First-principles data

Formula & Method & Remark & Binding energy of the free neutral atom to the sheet (positive if bound) [eV] \\
\hline
interstitial S inside the layer in free-standing monolayer WS2 (2H) under 2% biaxial tension & DFT-HSE06 & the same atoms are lower as another defect; not checked against measurements & -3.05 \\
W_i within the layer of freestanding monolayer WSe$_2$ (2H phase) under a biaxial compressive strain of 2% & r²SCAN+rVV10 & the same atoms are lower as another defect; not checked against measurements & 1.63 \\
Li interstitial within a freestanding 2H-MoTe$_2$ monolayer & DFT-HSE06 & the same atoms are lower as another defect; not checked against measurements & 0.56 \\